{"formula": "BaPSe3", "sg": "P21/c, monoclinic", "case": "+1.6% strain along the [001] axis, no transverse cell relaxation", "xc": "PBE", "calculated minimum vertical band gap [eV]": 2.186}
{"formula": "LiC", "sg": "Immm", "case": "+3% biaxial strain in the (010) plane", "xc": "GW (G₀W₀@PBE)", "calculated minimum vertical band gap [eV]": 5.562}
{"formula": "Pb4SnSSe4", "sg": "I4mm, tetragonal", "xc": "B3LYP", "calculated minimum vertical band gap [eV]": 0.902}
{"formula": "ZnTe", "sg": "P63mc", "xc": "HSE06@PBE", "calculated minimum vertical band gap [eV]": 1.912, "experiment": "ZnTe (cubic, F-43m): band gap 2.26 eV (300 K)"}